We ran HSE06 hybrid DFT on an isolated sheet of SnGeTe<sub>2</sub> and found that its calculated lowest direct band-gap energy E<sub>dir</sub> is 1.429 eV.
When an isolated sheet of GaInSe<sub>2</sub> (two monolayers in the same orientation, selenium above gallium) is calculated with r2SCAN+D3(BJ), the calculated lowest direct band-gap energy E<sub>dir</sub> is 1.518 eV.
When an isolated sheet of MgCaSbI (two monolayers in the same orientation, iodine above calcium) is calculated with HSEsol, the calculated lowest direct band-gap energy E<sub>dir</sub> is 2.732 eV.
When a sheet of BSe (two layers, turned 180°, Se over B) is calculated with N12-SX, the calculated lowest direct band-gap energy E<sub>dir</sub> is 4.041 eV.
We ran HSE06+D3 on an isolated sheet of Sb<sub>2</sub>SSe<sub>2</sub> (two monolayers stacked with a 180° twist, selenium above sulfur) and found that its calculated lowest direct band-gap energy E<sub>dir</sub> is 0.759 eV and its bilayer E<sub>bind</sub> per unit area is 0.227 J m-2.
When an isolated sheet of cadmium bromide is calculated with HSE06@PBE, the calculated lowest direct band-gap energy E<sub>dir</sub> is 4.424 eV.
When an isolated sheet of VSe<sub>2</sub>H (two monolayers in the same orientation, selenium above vanadium) is calculated with r2SCAN meta-GGA, the calculated lowest direct band-gap energy E<sub>dir</sub> is 1.946 eV.
When an isolated sheet of PbAt<sub>2</sub> (bilayer, parallel stacking, At above subsurface At) is calculated with HSE12, the calculated lowest direct band-gap energy E<sub>dir</sub> is 2.764 eV.
When an isolated sheet of lutetium oxybromide (two monolayers in the same orientation, bromine above oxygen) is calculated with HISS+SOC, the calculated lowest direct band-gap energy E<sub>dir</sub> is 5.547 eV.
When an isolated sheet of scandium(III) selenide (bilayer, parallel stacking, Se above subsurface Se) is calculated with HSE06+D3, the calculated lowest direct band-gap energy E<sub>dir</sub> is 2.911 eV and the bilayer E<sub>bind</sub> per unit area is 0.227 J m-2.
When an isolated sheet of Po<sub>3</sub>Bi<sub>2</sub> (bilayer, 180° twist, Po above subsurface Po) is calculated with rev-vdW-DF2, the calculated lowest direct band-gap energy E<sub>dir</sub> is 0.426 eV.
When an isolated sheet of Sb<sub>2</sub>S<sub>2</sub>Te (two monolayers in the same orientation, sulfur above tellurium) is calculated with rev-vdW-DF2, the calculated lowest direct band-gap energy E<sub>dir</sub> is 0.839 eV.